BiTeI, sheet, +0.75% biaxial strain in its plane; DFT (r2SCAN) (remark: doubtful); valence band maximum below the vacuum level: 5.89 eV
SnMnS₂ in C2/m; PET-OMat-S (machine-learned potential); volume per atom: 20.9 A^3/atom